Ge3PbRb8S12 (space group Cm, monoclinic) / r²SCAN+rVV10 / volumetric mass density 3.35 g/cc / energy relative to the most stable decomposition products 31 meV per atom / atomisation energy per atom 3.52 eV/atom
Cr(OH)Cl2·H2O (space group I41) / r²SCAN+U / energy gain of the most stable altermagnetic configuration over the lowest non-altermagnetic one -1.1 meV per magnetic atom
CaPbBi2O8 (space group P2) / HSE06 hybrid DFT / computed E_g (direct) 1.26 eV
InNa3O6SnV (space group C2, monoclinic) / r²SCAN+U / shear modulus 67 GPa / modulus of elasticity 167 GPa
InPTeZn (space group Pmn21, orthorhombic) / r²SCAN+rVV10 / volumetric mass density 5.27 g/cc / energy relative to the most stable decomposition products 1 meV per atom / atomisation energy per atom 3.04 eV/atom
Y2BeO4 (space group I4/mmm) / r2SCAN meta-GGA / magnetic moment per atom 0.00 μB per atom
O6Si2V (space group C2/c, monoclinic) / HSE06 hybrid DFT / average volume per atom 11.3 Å³ per atom
MgVMo3N6 (magnesium vanadium molybdenum nitride) (space group P-6c2, hexagonal), (11-20) slab / DFT (PBEsol) / surface energy 2.46 J/m^2
KNbO6SrV (space group Fddd, orthorhombic) / r2SCAN meta-GGA / magnetic moment per atom 0.00 μB per atom
Co2InLiRh4Sn2Ti2 (space group I4/mmm, tetragonal) / DFT (PBEsol) / incompressibility 169 GPa
Bi2Ga4O10 (space group Pnma, orthorhombic) / r²SCAN+rVV10 / volumetric mass density 7.12 g/cc / energy relative to the most stable decomposition products 46 meV per atom / atomisation energy per atom 4.59 eV/atom
AgTaSb2S6 (space group P21) / r²SCAN+rVV10 / average volume per atom 23.3 Å³ per atom
bismuth trioxide (space group P3121, trigonal) / r2SCAN meta-GGA / high-frequency dielectric constant ε_∞ (r2SCAN) 4.91
MgFe2RuO6 (space group R3) / r2SCAN meta-GGA / magnetic moment per atom 0.20 μB per atom
CsMgBe3F9 (cesium magnesium beryllium fluoride) (space group P-6c2, hexagonal), (11-20) slab / r2SCAN meta-GGA / surface energy 0.67 J/m^2
GeO6Ru2 (space group P2/m, monoclinic) / the learned potential PET-MAD, at its own relaxed structure and not DFT's / equilibrium volume predicted by a machine-learned interatomic potential 11.54 Å³ per atom / MLIP formation energy (MLIP-relaxed structures) -1.271 eV/atom / MLIP energy above competing phases (MLIP-relaxed structures) 123 meV per atom